Computed values

Calculations on the reaction CH2C* → CH2* + C* on W(110) with rev-vdW-DF2 (remark: not checked against measurements) yield a reaction energy E_rxn, non-interacting separate adsorbates of -0.32 eV.
Calculations on substitutional C on the Si site with added H near the SiO₂/4H-SiC{0001} interface (0.8 Å into the 4H-SiC from interface 1, the Si face, (0001), of 4H-SiC against SiO2) with r2SCAN meta-GGA (remark: one site in one model; the passivant doesn't stay bonded at the defect; this method missed its lab check) yield a Si–H bond length in charge state 0 of 1.484 Å, a harmonic Si-H stretch wavenumber, charge state 0 of 2208 cm^-1, an anharmonic Si–H stretching frequency, charge state 0 of 2142 cm^-1, a harmonic Si–deuterium stretch wavenumber, q = 0 of 1589 cm^-1 and an anharmonic stretch wavenumber of the Si-D bond, charge 0 of 1555 cm^-1.